formula & space group & case & method & remark & result & measured \\
\hline
orthorhombic MnFe$_5$Sn$_2$ & Amm2, No. 38 & - & PET-OMat-S (machine-learned potential) & - & shear modulus (Hill average) 60.52 GPa; Young's modulus (Hill average) 152.7 GPa; highest zone-centre vibration of the computed cell 272.7 cm⁻¹; energy of mixing from Mn3Sn and Fe3Sn in the P63/mmc structure 3.327 meV/atom; Poisson's ratio (Hill average) 0.262; longitudinal speed of sound in a polycrystal 4.708 km/s & - \\
VWFe2 & - & (110) film, about 8 Å thick & HSE12s & - & density of states within about 0.2 eV of the Fermi level 0.660 states/eV per atom & - \\
AgAuIn4 & I422 & - & LDA & doubtful & density of states within about 0.4 eV of the Fermi level 0.329 states/eV per atom & - \\
orthorhombic Ti$_2$NbIn & Cmcm, No. 63 & (001) slab, 4.7 Å film & HSE06 & doubtful: it includes the strain energy of another functional's geometry & surface energy 1.8 J/m2 & - \\
hexagonal Ni$_3$Al & P6$_3$/mmc, No. 194 & - & r2SCAN & - & net moment 0.2 μB/atom & Ni3Al (L12, Pm-3m): saturation moment per atom = 0.0575 μB \\
monoclinic In$_7$GaTe$_2$Se$_6$ & Pm, No. 6 & V$_{\mathrm{Se}}^{0}$ defect (site 3 of 6), 32-atom cell, from the pure elements & MACE-MPA-0+D3(BJ) (machine-learned potential) & - & defect formation energy 2.5 eV & - \\
FeCo4Pt & P6/mmm & (10-10) surface, 10.4 Å film & HSE06 & - & density of states within about 0.2 eV of the Fermi level 0.307 states/eV per atom; spin polarisation near the Fermi level -31.30 %; largest spin moment on one atom 3.353 μB & - \\
orthorhombic RuN$_2$ & Pnnm, No. 58 & In$_{\mathrm{Ru}}$ defect, 1 in 8 & r2SCAN+SOC & doubtful: it includes the strain energy of another functional's geometry & substitution energy 0.8 eV & - \\
tetragonal TiVGe & P4/nmm, No. 129 & (001) slab, 14.0 Å film & LDA & - & density of states within about 0.2 eV of the Fermi level 1.357 states/eV per atom; largest spin moment on one atom 0.000 μB & - \\
orthorhombic Sc$_6$Ir$_5$Pt & Cmmm, No. 65 & (010) slab, 19.9 Å film & HSE06 & - & work function 4.0 eV & - \\
tetragonal W$_5$Mo$_3$ & P4/mmm, No. 123 & (110) slab, 11.1 Å film & PBEsol & - & surface energy 3.4 J/m2 & - \\
CsRu2As2 & I4/mmm & (101) surface, 3.9 Å film & PBEsol & - & surface energy 1.2 J/m2 & - \\
monoclinic Ba$_8$Pt$_3$Pd$_2$ & C2/m, No. 12 & - & PBEsol & - & bulk modulus 25 GPa & - \\
orthorhombic LuPtAl & Pnma, No. 62 & Zr$_{\mathrm{Lu}}$ defect, 1 in 8 & TM & - & density of states within about 0.4 eV of the Fermi level 0.509 states/eV per atom & - \\
tetragonal W$_2$RuAl$_5$ & P4/mmm, No. 123 & Zn$_{\mathrm{Al}}$ defect (next to 8 Al and 4 W), 1 in 20 & HSE06 & - & density of states within about 0.4 eV of the Fermi level 0.422 states/eV per atom & - \\
rock-salt SrO & - & Ir$_{\mathrm{Sr}}$ defect, 1 in 27 & r2SCAN & - & net spin moment of the cell 1 μB; largest spin moment on one atom 0.833 μB & - \\